Calculated properties

crystal; system; method; remark; ⁷¹Ga quadrupolar coupling constant C_Q [MHz]
amorphous InGaZnO4 of low density (5.24 g/cm³); "Ga atom (bonded to 4 O; 3.84 Å from the defect) at interstitial H (charge -1; as H on metal; nearest metals In at 1.9 Å, In at 2.1 Å, Ga at 3.1 Å, Ga at 3.1 Å and Zn at 3.4 Å)"; LAK on r²SCAN geometries; "such values missed their lab check; a learned potential made the glass; usually not the lowest form at this charge"; 15.4